crystal	symmetry	system	theory	remark	isotropic ³¹P hyperfine coupling constant [MHz]	axial hyperfine parameter b of phosphorus-31 (with A∥ = a + 2b) [MHz]
zinc-blende GaP	F-43m	Pt on Ga's site, charge -2, spin 1/2, about Cs symmetry, nucleus: P with 4 Ga at 2.36 to 2.38 Å, 6.03 Å from the atom with the most spin	r2SCAN on HSE06 geometries	the isotropic part lacks core polarization	45.0	5.36